According to r2SCAN meta-GGA, Zr3Sb2O10 in P-1 has a computed band gap Eg of 3.56 eV.
At the r2SCAN+U level, LuNiO2 in C2/m shows a cell volume per atom of 14.6 A^3/atom.
At the r2SCAN meta-GGA level, Sr3O2(SO4) in P-1 shows a formation energy from the elements of -2.60 eV atom⁻¹.
According to r2SCAN+rVV10, Y3CuAs2O2 in Pnma has a cell volume per atom of 18.4 A^3/atom.
According to r2SCAN meta-GGA, V2FeIr in Pmmm has a D_calc of 10.98 g/cc, a formation energy with respect to competing phases of 40 meV per atom, a crystal binding energy relative to isolated atoms of 5.68 eV atom⁻¹ and a density of states at the Fermi level of 0.69 per eV per atom.
At the r2SCAN+U level, CuFe3O5 in P-62m shows a shear modulus of 19 GPa and a Young's modulus of 53 GPa.
At the r2SCAN meta-GGA level, TiTa2AgZnSn2Ge in Pbcm shows a total magnetic moment per atom of 0.00 μB per atom.
According to r2SCAN+rVV10, BiGaZrO5 in P2_1/c has a cell volume per atom of 12.7 A^3/atom.
According to r2SCAN meta-GGA, the (11-4) surface of CdZnSb2 in P21/m has a surface energy per unit area of 0.34 J m⁻².
According to r2SCAN meta-GGA, BaBe4O5 in C2 has a D_calc of 4.18 g/cc, a formation energy with respect to competing phases of 33 meV per atom and a crystal binding energy relative to isolated atoms of 6.07 eV atom⁻¹.
At the r2SCAN meta-GGA level, Li2Mn2GaTe5 in C2 shows a shear modulus of 6 GPa and a Young's modulus of 17 GPa.
According to DFT (PBEsol), Au2AgGa in Pmc2_1 has a computed band gap Eg of 0.00 eV.
At the Boltzmann equation in r2SCAN level, L12 Ni3Sn in Pm-3m (temperature: 300) (remark: without scattering by electrons; metallic, and in good metals electrons carry most of the heat; the lattice part leaves out scattering by electrons, so may be too high) shows a r2SCAN BTE lattice thermal conductivity at 300 K, averaged over x, y and z of 10.86 W m-1 K-1, a lowest directional κL at 300 K (r2SCAN, phonon BTE) of 10.86 W m-1 K-1 and a highest-to-lowest directional ratio of lattice thermal conductivity κl at 300 K obtained by solving the BTE with r2SCAN force constants of 1.00.
According to DFT (PBEsol), a (100)-oriented Ta2CoB2 surface in P4/mbm has a surface energy per unit area of 3.43 J m⁻².
According to r2SCAN meta-GGA, HfV2Co in Pmma has a formation energy from the elements of -0.15 eV atom⁻¹.
At the r2SCAN meta-GGA level, a (010)-oriented Ti3NbFe6Sb4 surface in Cmm2 shows a surface energy per unit area of 1.47 J m⁻².